Computed values

According to DFT-PBEsol, a (311)-oriented surface of L12 Ni3Al (5.3 Å slab) has a net moment of 0.18 μB per atom.
At the sX-LDA level, CrGaSe3 (Cmc2_1, no. 36) shows a net moment of 0.60 μB per atom.